Computed values

Compound; Space group; Method; Remark; Result; measured
monoclinic C₂Si₃; #12; DFT-PBEsol; -; E_form 0.30 eV per atom; -
orthorhombic LiPTeO₆; #74; DFT-r2SCAN; doubtful; harmonic mean of the directional hole effective masses 2.107 m_0; -
cubic SrHfO3; Pm-3m; AM05; -; computed bandgap 3.71 eV; band gap = 6.1 eV (cubic perovskite)
rhombohedral NbSSe; #160; DFT (LDA); doubtful: it includes the strain energy of another functional's geometry; E_form -1.08 eV per atom; -